Crystal, Case, Method, Remark, Adsorbate's gain of Bader electrons with the core hole (which overstates the charge transfer), Range of the initial-state C 1s shifts over the like atoms (highest less lowest) [eV]
α-cristobalite SiO2(101) with 4.9 single silanols per nm², "C atom (in C9H17N2O3Zr; bonded to 3 H and N; one of 3 alike) of the adsorbed product of the step O-Zr(C5H5)(NMe2)2* + O3 → O-Zr(C5H5)(NMe2)(NMeCH2-OOOH)* (earlier: ZrCp(NMe2)3 binds at O-H and loses NMe2 as HNMe2), coverage 0.61 per nm²", r²SCAN on r²SCAN+rVV10 geometries, the product may have lower forms, 0.09, 0.23